Q: What does r2SCAN+rVV10 give for the ZnGaSnAs3(011) surface (space group Imm2, orthorhombic) (remark: may be polar)?
A: The surface energy is 0.87 J/m2.

Task: estimate the r2SCAN+U result for Ti4W6O25 (space group Cmcm, orthorhombic).
Answer: volume 17.1 Å³/atom